Computed values

Calculations on the gas-phase dissociation YCl3(NHMe2) → YCl3 + HNMe2 with r²SCAN-D4//ωB97X-D3(BJ) (remark: not checked against measurements) yield a bond dissociation energy D_0 of 1.66 eV.

Calculations on the gas-phase dissociation RuCpCl(CO) → RuCpCl + CO with PBE0-D3(BJ)//ωB97X-D3(BJ) (remark: not checked against measurements) yield a bond dissociation energy D_0 of 1.66 eV.

With B2GP-PLYP-D3(BJ)//ωB97X-D3(BJ), we obtain for cleavage of the BHBr–Br bond in gas-phase BHBr2 (remark: not checked against measurements) a bond dissociation energy D_0 of 4.34 eV.

Calculations on the gas-phase dissociation Hacnac → CH3C(O)CHC(CH3)NH + CH3 (parent molecule: 4-methylamino-3-penten-2-one) with ωB97M-V//ωB97X-D3(BJ) (remark: not checked against measurements) yield a bond dissociation energy D_0 of 3.37 eV.

Calculations on the gas-phase dissociation SiH2(SMe) → SiH(SMe) + H with ωB97M-V//ωB97X-D3(BJ) (remark: not checked against measurements) yield a bond dissociation energy D_0 of 2.12 eV.

With B2GP-PLYP-D3(BJ)//ωB97X-D3(BJ), we obtain for the dissociation of gaseous Ru(O2CH)3 into Ru(O2CH)2 and O2CH (remark: not checked against measurements) a bond dissociation energy D_0 of 3.40 eV.

Calculations on the gas-phase dissociation n-C5H12 → CH3CH2CHCH2CH3 + H (parent molecule: pentane) with PBE0-D3(BJ)//ωB97X-D3(BJ) (remark: not checked against measurements) yield a bond dissociation energy D_0 of 3.99 eV.

With ωB97M-V//ωB97X-D3(BJ), we obtain for cleavage of the TaF(NH2)–F bond in gas-phase TaF2(NH2) (remark: not checked against measurements; a ground state's spin is unsure) a bond dissociation energy D_0 of 6.52 eV.

With PBE0-D3(BJ)//ωB97X-D3(BJ), we obtain for cleavage of the SOBr–Br bond in gas-phase SOBr2 (remark: not checked against measurements) a bond dissociation energy D_0 of 1.65 eV.

Calculations on the gas-phase dissociation AlH(NEtMe2) → Al(NEtMe2) + H with PBE0-D3(BJ)//ωB97X-D3(BJ) (remark: not checked against measurements) yield a bond dissociation energy D_0 of 2.92 eV.

Calculations on cleavage of the SiH2(NSi2H6)–H bond in gas-phase SiH3(NSi2H6) with r²SCAN-D4//ωB97X-D3(BJ) (remark: not checked against measurements) yield a bond dissociation energy D_0 of 3.67 eV.

Calculations on the gas-phase dissociation MoBr4 → MoBr3 + Br with r²SCAN-D4//ωB97X-D3(BJ) (remark: not checked against measurements) yield a bond dissociation energy D_0 of 3.12 eV.

Calculations on the gas-phase dissociation SnH3Et → SnH2Et + H with PBE0-D3(BJ)//ωB97X-D3(BJ) (remark: not checked against measurements) yield a bond dissociation energy D_0 of 3.10 eV.

With CCSD(T)//ωB97X-D3(BJ), we obtain for the reaction GeBr(g) → Ge(g) + Br(g) (remark: not checked against measurements; an atom's spin-orbit lowering may be too small) a bond dissociation energy D_0 of 3.41 eV.

Calculations on the gas-phase dissociation AlMe2(NSi2H6) → AlMe(NSi2H6) + CH3 with ωB97M-V//ωB97X-D3(BJ) (remark: not checked against measurements) yield a bond dissociation energy D_0 of 3.68 eV.

Calculations on the gas-phase dissociation Hf(OMe)3(SMe) → Hf(OMe)3 + SMe with B2GP-PLYP-D3(BJ)//ωB97X-D3(BJ) (remark: not checked against measurements) yield a bond dissociation energy D_0 of 3.93 eV.